Computed values

Li$_{7}$AlGe$_{2}$P$_{6}$ in P1 / r²SCANh / theoretical band-gap energy: 1.2 eV
CsAu4 in Fmmm, (113) surface / r²SCAN+rVV10 (remark: perhaps lowered by a distortion) / surface energy per unit area: 0.5 J m⁻²
Nb$_{5}$Mo$_{3}$ in Im$\bar{3}$m, spin-orbit: if heavy / phonons alone in r²SCAN, at 300 K / resistivity due to electron-phonon scattering at room temperature: 8.04 uOhm cm / electronic mean free path ℓ at room temperature from r²SCAN, with any spin–orbit coupling correction included: 8.2 nm
Al$_{2}$PS in P4/mmm / r2SCAN meta-GGA / calculated density: 2.96 g/cm3 / formation energy with respect to competing phases: 312 meV per atom / crystal binding energy relative to isolated atoms: 3.96 eV atom⁻¹ / electronic DOS g(E$_{F}$): 0.21 per eV per atom
ThRu$_{4}$As$_{10}$P$_{2}$ in C2/m, temperature: 300 / r2SCAN meta-GGA / phonon thermal conductivity κ$_{ph}$ in the direction where it is highest, from the Boltzmann equation with r2SCAN at room temperature: 5.45 W m⁻¹ K⁻¹ / κ$_{L}$ (avg., isotopically pure, 300 K, r2SCAN-BTE): 5.35 W m⁻¹ K⁻¹ / 4-phonon to total scattering rate ratio for heat-carrying modes (phonon BTE, r2SCAN, 300 K): 7.6 % / Λ$_{50}$ at room temperature (phonon BTE, r2SCAN): 20.0 nm / κ$_{L}$ along a at room temperature (BTE, r2SCAN): 5.07 W m⁻¹ K⁻¹ / κ$_{ph}$(300 K) parallel to b from the Peierls–Boltzmann equation at the r²SCAN level: 5.30 W m⁻¹ K⁻¹
MnIrP$_{8}$ in C2/c / DFT (PBEsol) / total magnetic moment per atom: 0.0 Bohr magnetons per atom
Ca2(O2)F2 in C2/m / HSE06 hybrid DFT / theoretical band-gap energy: 4.9 eV
Cu2InSeS2 in Cc / r2SCAN meta-GGA / theoretical band-gap energy: 0.0 eV